| Compound | Space group | Theory | Result |
|---|---|---|---|
| Y2RuIn | P4/mmm | r²SCAN | plasma energy in r2SCAN 4.37 eV; resistivity at 300 K of a square wire 8 nm wide in r2SCAN 20.7 μΩ cm; phonon-limited resistivity at 77 K by Ziman's formula in r2SCAN 3.92 μΩ cm; rise of the phonon-limited resistivity with temperature at 300 K in r2SCAN 0.35 % per K; Drude lifetime of the electrons at 300 K in r2SCAN 13.3 fs; ratio of the highest to the lowest resistivity by direction in r2SCAN 2.01 |
| La5NS4 | R-3m | r²SCAN | plasma energy in r2SCAN 4.49 eV; resistivity at 300 K of a square wire 8 nm wide in r2SCAN 42.9 μΩ cm; phonon-limited resistivity at 77 K by Ziman's formula in r2SCAN 4.53 μΩ cm; rise of the phonon-limited resistivity with temperature at 300 K 0.36 % per K; Drude lifetime of the electrons at 300 K in r2SCAN 8.6 fs; ratio of the highest to the lowest resistivity by direction in r2SCAN 1.14 |
| LaNi2Si2 | I4/mmm | r²SCAN | plasma energy in r2SCAN 4.64 eV; resistivity at 300 K of a square wire 8 nm wide in r2SCAN 26.9 μΩ cm; phonon-limited resistivity at 77 K by Ziman's formula in r2SCAN 4.40 μΩ cm; rise of the phonon-limited resistivity with temperature at 300 K in r2SCAN 0.36 % per K; Drude lifetime of the electrons at 300 K in r2SCAN 8.6 fs; ratio of the highest to the lowest resistivity by direction in r2SCAN 1.72 |
| YbCu2Si2 | I4/mmm | r²SCAN | plasma energy in r2SCAN 4.73 eV; resistivity at 300 K of a square wire 8 nm wide in r2SCAN 18.0 μΩ cm; phonon-limited resistivity at 77 K by Ziman's formula in r2SCAN 1.16 μΩ cm; rise of the phonon-limited resistivity with temperature at 300 K in r2SCAN 0.39 % per K; Drude lifetime of the electrons at 300 K in r2SCAN 26.1 fs; ratio of the highest to the lowest resistivity by direction in r2SCAN 1.24 |
| NaHg2 | P6/mmm | r²SCAN | plasma energy in r2SCAN 6.49 eV; resistivity at 300 K of a square wire 8 nm wide in r2SCAN 30.0 μΩ cm; phonon-limited resistivity at 77 K by Ziman's formula in r2SCAN 5.62 μΩ cm; rise of the phonon-limited resistivity with temperature at 300 K in r2SCAN 0.34 % per K; Drude lifetime of the electrons at 300 K in r2SCAN 5.1 fs; ratio of the highest to the lowest resistivity by direction in r2SCAN 1.25 |
| SrCo2Al9 | P6/mmm | r²SCAN | plasma energy in r2SCAN 3.33 eV; resistivity at 300 K of a square wire 8 nm wide in r2SCAN 24.4 μΩ cm; phonon-limited resistivity at 77 K by Ziman's formula in r2SCAN 1.34 μΩ cm; rise of the phonon-limited resistivity with temperature at 300 K in r2SCAN 0.40 % per K; Drude lifetime of the electrons at 300 K in r2SCAN 36.1 fs; ratio of the highest to the lowest resistivity by direction in r2SCAN 2.03 |
| La4PSe3 | I4/mmm | r²SCAN | plasma energy in r2SCAN 4.58 eV; resistivity at 300 K of a square wire 8 nm wide in r2SCAN 32.7 μΩ cm; phonon-limited resistivity at 77 K by Ziman's formula in r2SCAN 3.65 μΩ cm; rise of the phonon-limited resistivity with temperature at 300 K in r2SCAN 0.35 % per K; Drude lifetime of the electrons at 300 K in r2SCAN 11.5 fs; ratio of the highest to the lowest resistivity by direction in r2SCAN 1.38 |
| La2PBr2 | P-3m1 | r²SCAN | plasma energy in r2SCAN 2.78 eV; resistivity at 300 K of a square wire 8 nm wide in r2SCAN 50.4 μΩ cm; phonon-limited resistivity at 77 K by Ziman's formula in r2SCAN 9.08 μΩ cm; rise of the phonon-limited resistivity with temperature at 300 K in r2SCAN 0.355 % per K; Drude lifetime of the electrons at 300 K in r2SCAN 12.6 fs; ratio of the highest to the lowest resistivity by direction 87.74 |
| WNiP2 | P63/mmc | r²SCAN | plasma energy in r2SCAN 3.49 eV; resistivity at 300 K of a square wire 8 nm wide in r2SCAN 40.5 μΩ cm; phonon-limited resistivity at 77 K by Ziman's formula in r2SCAN 3.27 μΩ cm; rise of the phonon-limited resistivity with temperature at 300 K in r2SCAN 0.38 % per K; Drude lifetime of the electrons at 300 K 17.8 fs; ratio of the highest to the lowest resistivity by direction in r2SCAN 1.08 |
| Zr6RuSb2 | P-62m | r²SCAN | plasma energy in r2SCAN 2.99 eV; resistivity at 300 K of a square wire 8 nm wide in r2SCAN 66.8 μΩ cm; phonon-limited resistivity at 77 K by Ziman's formula in r2SCAN 23.72 μΩ cm; rise of the phonon-limited resistivity with temperature at 300 K in r2SCAN 0.35 % per K; Drude lifetime of the electrons at 300 K in r2SCAN 4.5 fs; ratio of the highest to the lowest resistivity by direction 4.07 |
| V6ReGa | Pm-3 | r²SCAN | plasma energy in r2SCAN 3.21 eV; resistivity at 300 K of a square wire 8 nm wide in r2SCAN 61.2 μΩ cm; phonon-limited resistivity at 77 K by Ziman's formula in r2SCAN 4.76 μΩ cm; rise of the phonon-limited resistivity with temperature at 300 K in r2SCAN 0.39 % per K; Drude lifetime of the electrons at 300 K in r2SCAN 10.0 fs; ratio of the highest to the lowest resistivity by direction in r2SCAN 1 |
| LuCuAl | P-62m | r²SCAN | plasma energy in r2SCAN 4.46 eV; resistivity at 300 K of a square wire 8 nm wide in r2SCAN 26.4 μΩ cm; phonon-limited resistivity at 77 K by Ziman's formula in r2SCAN 3.71 μΩ cm; rise of the phonon-limited resistivity with temperature at 300 K 0.36 % per K; Drude lifetime of the electrons at 300 K in r2SCAN 11.1 fs; ratio of the highest to the lowest resistivity by direction in r2SCAN 1.34 |
| ZrSnTe | P4/nmm | r²SCAN | plasma energy in r2SCAN 2.16 eV; resistivity at 300 K of a square wire 8 nm wide in r2SCAN 82.5 μΩ cm; phonon-limited resistivity at 77 K by Ziman's formula in r2SCAN 6.14 μΩ cm; rise of the phonon-limited resistivity with temperature at 300 K in r2SCAN 0.36 % per K; Drude lifetime of the electrons at 300 K 27.9 fs; ratio of the highest to the lowest resistivity by direction in r2SCAN 8.45 |
| Ti2NbB4 | Immm | r²SCAN | plasma energy in r2SCAN 4.08 eV; resistivity at 300 K of a square wire 8 nm wide in r2SCAN 22.4 μΩ cm; phonon-limited resistivity at 77 K by Ziman's formula in r2SCAN 0.54 μΩ cm; rise of the phonon-limited resistivity with temperature at 300 K in r2SCAN 0.507 % per K; Drude lifetime of the electrons at 300 K 22.5 fs; ratio of the highest to the lowest resistivity by direction in r2SCAN 1.53 |
| Mg3In | R-3m | r²SCAN | plasma energy in r2SCAN 6.10 eV; phonon-limited resistivity at 77 K by Ziman's formula in r2SCAN 1.81 μΩ cm; rise of the phonon-limited resistivity with temperature at 300 K in r2SCAN 0.358 % per K; Drude lifetime of the electrons at 300 K in r2SCAN 12.6 fs; ratio of the highest to the lowest resistivity by direction 1.03; phonon-limited resistivity at 300 K along the best direction 10.38 μΩ cm |
| LaAu | Cmcm | r²SCAN | plasma energy in r2SCAN 4.11 eV; resistivity at 300 K of a square wire 8 nm wide in r2SCAN 35.7 μΩ cm; phonon-limited resistivity at 77 K by Ziman's formula in r2SCAN 5.31 μΩ cm; rise of the phonon-limited resistivity with temperature at 300 K in r2SCAN 0.34 % per K; Drude lifetime of the electrons at 300 K in r2SCAN 12.0 fs; ratio of the highest to the lowest resistivity by direction 1.21 |